DFT results

[DFT-HSE06] tetragonal Ag4CaBa3Se2Te2F4 in I4mm, biaxial ε_∥ = +2.4%, (001) plane (remark: doubtful: two programs disagree under PBEsol): longest distance from Ag to its first shell of neighbours = 3.265 Å
[DFT-r2SCAN] monoclinic Sc6As4TeS in C2/m, -2% uniaxial deformation along [001]: density of states within about 0.4 eV of the Fermi level = 0.341 states/eV per atom, energy relative to the unstrained cell = 3.707 meV/atom, uniaxial stress, positive in tension = -2.825 GPa
[DFT-PBEsol] orthorhombic Fe4Au2Pt in Cmmm: energy of formation = 0.07 eV/atom
[DFT-PBEsol] pyrochlore In2Si2O7, applied [001]–[110] shear of +5.4% (remark: doubtful): hole mass (harmonic mean over directions) = 1.657 m_e
[rVV10] Sb4TeSe3I4 in P3m1: hole mass (harmonic mean over directions) = 0.422 m_e, shear modulus (Hill average) = 12.54 GPa, Young's modulus (Hill average) = 32.29 GPa, elastic constant C11 = 54.40 GPa, elastic constant C12 = 18.63 GPa
[DFT-HSE06] monoclinic Rb2Se5 in C2/m: mean electron mass = 0.73 m_e
[DFT-PBEsol] monoclinic Mn2SiGe in P2_1: lattice constant a = 4.555 Å, lattice constant b = 4.554 Å, lattice constant c = 4.558 Å, density = 7.397 g/cm³, mean distance to the nearest neighbour = 2.304 Å, β of the conventional cell = 90.69 °
[DFT-HSE06] ZrNbC2 in P-3m1: bulk modulus = 282 GPa
[PBEsol+DMFT] Ta2CoNiSi2 in R-3m: largest lasting moment of a d shell in the paramagnet = 0.119 μB, largest instantaneous moment of a d shell = 1.357 μB, mass enhancement of the quasiparticles = 1.143
[MACE-MPA-0 (machine-learned potential)] tetragonal ZnNi6Fe in P4/mmm: shear modulus (Hill average) = 85.96 GPa, Young's modulus (Hill average) = 223.2 GPa, elastic constant C11 = 249.3 GPa, elastic constant C12 = 144.9 GPa, elastic constant C13 = 153.6 GPa, elastic constant C33 = 258.9 GPa
[r²SCAN+D3(BJ)-ATM] triclinic Ti9O17 in P-1, under biaxial strain of +2% in the (010) plane, other dimensions fixed: density of states within about 0.4 eV of the Fermi level = 0.553 states/eV per atom, energy relative to the unstrained cell = 12.30 meV/atom, mean in-plane stress, positive in tension = 8.822 GPa
[MACE-MPA-0 (machine-learned potential)] tetragonal RuMo2Ti2 in I4/mmm: bulk modulus = 225 GPa